Computed values

Co2Cu3Al2 (space group R3m, No. 160) by EAM (force field) → shear modulus (Hill average) 30.29 GPa, Young's modulus (Hill average) 81.14 GPa, elastic constant C11 131.6 GPa, elastic constant C12 60.96 GPa, elastic constant C13 50.01 GPa, elastic constant C33 177.2 GPa
Ni2Se3(0001) surface (space group R-3c, No. 167), 7.8 Å film by HSE06 → density of states within about 0.4 eV of the Fermi level 0.494 states/eV per atom
Pb4SnSe4Te (space group Cm), (010) surface, 8.7 Å film by r2SCAN → electron affinity 3.5 eV
MnNi2Cu (space group I4/mmm), (100) surface, 7.2 Å film by PBEsol → mean distance to the nearest neighbour 2.434 Å, distance between the film's outermost nuclei 5.488 Å, shortest distance between two atoms 2.386 Å
Hg2SSe (space group P3m1, No. 156) by PBEsol → computed gap between filled and empty levels 0.000 eV
InS, germanium-for-indium substitution in a sheet, 1 in 18 by r2SCAN (remark: doubtful) → work function 4.6 eV
RuRh2Pt(110) surface (space group P4mm, No. 99), 3.8 Å film by PBEsol → surface energy 2.8 J/m2
Ga2AlP2As (space group P3m1, No. 156), neutral phosphorus antisite on the arsenic site (next to 1 Al and 3 Ga), 36-atom cell, from the pure elements by HSE06 (remark: doubtful: it includes the strain energy of another functional's geometry) → formation energy -0.2 eV